formula, symmetry, method, plasmonic quality −ε1/ε2 at 250 nm, reflectance at 250 nm [%], transmittance of daylight through a film 10 nm thick [%], contrast of the reflectance between polarisations at 250 nm [points]
NaCdSb, No. 216, DFT-r2SCAN, 0.80, 59, 34, 0